Calculated properties

Within HSE06@PBE, vacancy-ordered double perovskite Cs2PbCl6 in Fm-3m (+2.25% uniaxial strain along [111], other dimensions held) is found to have a calculated smallest direct gap of 2.578 eV.
Within vdW-DF2, Si2GeO6 in C222 is found to have a calculated smallest direct gap of 4.667 eV.